DFT results

wolframite-type MgMoO4 [P2/c], O vacancy, site 4g at 0.28 0.39 0.06 | r2SCAN with HSE06 band edges (remark: further charges may be stable) | ε(+2/+1) − Ev 2.86 eV | Ec − ε(+2/+1) 1.09 eV | ε(+1/0) − Ev 3.55 eV | Ec − ε(+1/0) 0.40 eV